Computed values

Formula	Case	Functional	Remark	Result
gaseous Ir(C5Me5)(CO)2⁻	doublet, anion of: dicarbonyl(pentamethylcyclopentadienyl)iridium	ωB97X-D3(BJ)	the ion is at best metastable	zero-point energy 6.440 eV
gaseous InH2Et⁺	doublet, cation of: ethyldihydridoindium	ωB97X-D3(BJ)	-	zero-point energy 2.045 eV
gaseous InH⁺	doublet, cation of: indium monohydride	ωB97X-D3(BJ)	-	zero-point energy 0.076 eV; harmonic wavenumber 1226 cm-1
gaseous OsO	name: osmium monoxide	ωB97X-D3(BJ)	a ground state's spin is unsure; lacks the spin-orbit correction	zero-point energy 0.066 eV; harmonic wavenumber 1059 cm-1
gaseous imidazole	-	ωB97X-D3(BJ)	-	zero-point energy 1.960 eV
gaseous BFCl	name: chlorofluoroboron	ωB97X-D3(BJ)	-	zero-point energy 0.157 eV
gaseous SiCl2(NEt2)	name: dichloro(diethylamido)silicon	ωB97X-D3(BJ)	-	zero-point energy 3.932 eV
gaseous GeMe3(NHtBu)	name: (tert-butylamino)trimethylgermane	ωB97X-D3(BJ)	-	zero-point energy 6.798 eV
gaseous BCl2(OSiH3)⁺	doublet, cation of: dichloro(siloxy)borane	ωB97X-D3(BJ)	-	zero-point energy 0.959 eV; lowest harmonic wavenumber 108 cm-1; highest harmonic wavenumber 2368 cm-1
gaseous GeF4⁺	doublet, cation of: germanium tetrafluoride	ωB97X-D3(BJ)	-	zero-point energy 0.242 eV; lowest harmonic wavenumber 146 cm-1; highest harmonic wavenumber 906 cm-1
gaseous NiF(dmap)⁺	doublet, cation of: (1-dimethylamino-2-propoxo)fluoronickel	ωB97X-D3(BJ)	-	zero-point energy 4.853 eV
gaseous ScCl3(PH3)⁺	doublet, cation of: trichloro(phosphine)scandium	ωB97X-D3(BJ)	-	zero-point energy 0.870 eV; lowest harmonic wavenumber 35 cm-1; highest harmonic wavenumber 2584 cm-1
gaseous Si(tBu)F2⁺	singlet, cation of: (tert-butyl)difluorosilicon	ωB97X-D3(BJ)	-	zero-point energy 3.498 eV
gaseous InH2(OMe)	name: dihydrido(methoxo)indium	ωB97X-D3(BJ)	-	zero-point energy 1.457 eV; lowest harmonic wavenumber 95 cm-1; highest harmonic wavenumber 3067 cm-1
gaseous Ir(PH3)⁺	triplet, cation of: (phosphine)iridium	ωB97X-D3(BJ)	-	zero-point energy 0.771 eV; lowest harmonic wavenumber 397 cm-1; highest harmonic wavenumber 2546 cm-1
gaseous SnFBr2	name: dibromofluorotin	ωB97X-D3(BJ)	-	zero-point energy 0.091 eV
gaseous Sn(dmamp)	name: (1-dimethylamino-2-methyl-2-propoxo)tin	ωB97X-D3(BJ)	-	zero-point energy 5.484 eV
gaseous ZrF2Cl2	name: dichlorodifluorozirconium	ωB97X-D3(BJ)	-	zero-point energy 0.181 eV; lowest harmonic wavenumber 102 cm-1; highest harmonic wavenumber 690 cm-1
gaseous TeO2Br2⁻	doublet, anion of: dibromodioxotellurium	ωB97X-D3(BJ)	-	zero-point energy 0.177 eV; lowest harmonic wavenumber 42 cm-1; highest harmonic wavenumber 866 cm-1
gaseous Sn(iPr)(NMe2)	name: (dimethylamido)(isopropyl)tin	ωB97X-D3(BJ)	-	zero-point energy 4.775 eV
gaseous GeMe3(NHtBu)⁺	doublet, cation of: (tert-butylamino)trimethylgermane	ωB97X-D3(BJ)	-	zero-point energy 6.789 eV
gaseous IrMe(CO)3⁺	doublet, cation of: tricarbonyl(methyl)iridium	ωB97X-D3(BJ)	-	zero-point energy 1.693 eV
gaseous BH(NH2)⁺	singlet, cation of: amidohydridoboron	ωB97X-D3(BJ)	-	zero-point energy 0.989 eV; lowest harmonic wavenumber 577 cm-1; highest harmonic wavenumber 3554 cm-1
gaseous W(OMe)2⁺	quartet, cation of: dimethoxotungsten	ωB97X-D3(BJ)	-	zero-point energy 2.309 eV